Calculated properties

Task: estimate the PBEsol on HSE06 geometries result for fluorine at an interstitial site neighboring hydrogen at an interstitial site in bixbyite In2O3 (charge +1, spin 1/2, about C1 symmetry, nucleus: In with 6 O at 2.10 to 2.22 Å, 2.22 Å from the atom with the most spin) (remark: the defect's images may have set the spin's place; the isotropic part lacks core polarization).
Answer: isotropic hyperfine coupling constant a_iso for ¹¹⁵In -144 MHz and b(¹¹⁵In) (A∥ = a + 2b) 4.35 MHz

Q: What does HSE06 hybrid DFT give for interstitial F in InGaZnO4 in P2/m (Ga and Zn ordered in rows, charge +2, spin 3/2, about Cs symmetry, nucleus: In with 6 O at 2.14 to 2.25 Å, 6.61 Å from the atom with the most spin, mean of 2 alike) (remark: the isotropic part lacks core polarization)?
A: The isotropic hyperfine coupling constant a_iso for ¹¹⁵In is -4.24 MHz and the b(¹¹⁵In) (A∥ = a + 2b) is 0.07 MHz.